DFT results

Within r2SCAN, a Pt_{Ag} center in hexagonal AgPdBa (P-6m2, hexagonal) (1 in 12) is found to have a unit-cell parameter a of 4.666 Å, a lattice parameter c of 4.382 Å, a ⟨d⟩ from the doped site to its 3 NNs of 2.644 Å and a ΔV/V (per-atom volumes) of -0.664 %. Within HSE06, the (10-10) surface of Pd2NiAu (R-3m) (7.9 Å film) (remark: doubtful: it includes the strain energy of another functional's geometry) is found to have a surface energy per unit area of 1.5 J m⁻². Within PBEsol, monoclinic AuAsTe (C2/m, monoclinic) is found to have a cell volume per atom of 24 Å³/atom. Within rVV10, a sheet of Sn3CuO4 (Amm2) (2 layers) is found to have an electronic DOS in a window of about ±0.2 eV centered on the Fermi energy of 0.138 states/eV per atom. Within PET-OMAD-S (machine-learned potential), a neutral Sn vacancy in V6SnGe (Pm-3) (32-atom cell, from the pure elements) is found to have an E_form of 3.4 eV. a tetragonal InZn3Ca4(100) slab (I4/mmm, tetragonal) (7.8 Å film) was studied in PBEsol, where its surface energy per unit area equals 0.8 J m⁻². A sheet of Y2GeCl2 was studied in r2SCAN+D3(BJ)-ATM, where its ionization potential (IP) equals 4.4 eV. A neutral V_{La} center in tetragonal AlAu2La2 (P4/mbm, tetragonal) (30-atom cell, from the pure elements) was studied in PBEsol, where its E_form equals 2.9 eV. Within LDA, a cubic HfS2(001) slab (Fd-3m, cubic) (7.7 Å film) (remark: doubtful: it includes the strain energy of another functional's geometry) is found to have a surface energy per unit area of 0.7 J m⁻². Within PBEsol, monoclinic Al6Fe6Cu3Mn (C2, monoclinic) is found to have a net magnetization of 0.2 μ_B/atom. Within r2SCAN, Ti substituting for In (next to 3 As and 1 Sb) in In8As7Sb (P-4m2) (1 in 16) is found to have a substitution energy of 0.2 eV. Within PBEsol, a neutral Sc vacancy in YScTe (P4/nmm) (24-atom cell, from the pure elements) is found to have an E_form of 0.5 eV. Within PBEsol, tetragonal Cu2GdGe2 (I4/mmm, tetragonal) is found to have a ΔH_f of -0.6 eV atom⁻¹. Within HSE12, a neutral V_{Si} center (site 3 of 4) in monoclinic Ge7Si4C (Cm, monoclinic) (36-atom cell) is found to have an electronic DOS in a window of about ±0.4 eV centered on the Fermi energy of 0.096 states/eV per atom. Within r2SCAN+D3(BJ)-ATM, a tetragonal Ru5TiSi4(101) slab (P4/mmm, tetragonal) (11.5 Å film) is found to have a calculated bandgap of 0.0 eV. Within HISS, the (001) surface of NiBiSe (P213) (9.2 Å film) is found to have a calculated bandgap of 0.0 eV. An Au_{Fe} center (site 1 of 2) in tetragonal NiFe3 (I4/mmm, tetragonal) (1 in 27) was studied in PBEsol+DMFT, where its max. long-lived d moment (PM state) equals 1.738 μB and its largest instantaneous d-shell moment m_inst equals 2.352 μB. an orthorhombic Co6TaTi5(010) slab (Cmmm, orthorhombic) (12.5 Å film) was studied in MACE-MPA-0 (machine-learned potential), where its surface energy per unit area equals 1.8 J m⁻². Within PET-OMat-S (machine-learned potential), tetragonal Sc6C2Bi3 (I4/mmm, tetragonal) is found to have a lowest zone-centre optic mode frequency (negative when imaginary) of 44.08 cm^-1. Within OFR2, a Ru_{Ge} center in MgGeO3 ilmenite (12.5% Ru) is found to have a net spin magnetisation per cell of 2 μB and a highest spin magnetic moment among all atomic sites of 1.473 μB. triclinic Ca10N4Se3S (P1, triclinic) was studied in HSE06, where its ΔE_mix vs. C2/m Ca5N2Se2 and C2/m Ca5N2S2 equals 1.278 meV atom⁻¹. Within HSE06, an O_{N} center (next to 2 Ru) in orthorhombic RuLa2N3 (Immm, orthorhombic) (1 in 15) (remark: doubtful: the run may have ended in a false, metastable or unconverged electronic or spin state) is found to have a substitution energy of -3.3 eV. Within MACE-MPA-0 (machine-learned potential), a neutral Ni-on-Mo antisite in MoNi2Si2 (P4/mbm) (30-atom cell, from the pure elements) is found to have an E_form of 0.1 eV. The (10-10) surface of Nb3V3Pt2 (R32) (6.1 Å film) was studied in PBEsol, where its surface energy per unit area equals 2.8 J m⁻². Within PBEsol, orthorhombic Al5AgNiRhCo2 (Amm2, orthorhombic) is found to have an electronic DOS in a window of about ±0.4 eV centered on the Fermi energy of 0.423 states/eV per atom. The (101) surface of Pd5Ni (P4/mmm) (10.6 Å film) was studied in HSE06, where its net magnetization equals 0.5 μ_B/atom. Within optB88-vdW, a Zn_{Ga} center in hexagonal Ga2IrBa (P63/mmc, hexagonal) (1 in 16) (remark: doubtful: it includes the strain energy of another functional's geometry) is found to have a substitution energy of 0.4 eV. An I_{Te} center in tetragonal InNi5Te (P4/mmm, tetragonal) (1 in 4) was studied in r2SCAN, where its substitution energy equals 1.5 eV. monoclinic GaCu2BSeS3 (Cc, monoclinic) was studied in evGW0@r2SCAN, where its calculated bandgap equals 0.6 eV. Within PBEsol, a Se_{Cl} center in trigonal InBaLiCl6 (P312, trigonal) (16.7% Se) is found to have a net spin magnetisation per cell of 1 μB and a highest spin magnetic moment among all atomic sites of 0.535 μB. trigonal V5K3O14 (P31m, trigonal) was studied in r2SCAN+D3(BJ), where its calculated largest E_g near the Fermi energy equals 2.453 eV and its calculated occupied-unoccupied gap equals 2.453 eV. A sheet of Sn4GeSe10 (C2/m) (2 layers) was studied in HSE03, where its calculated bandgap equals 1.0 eV.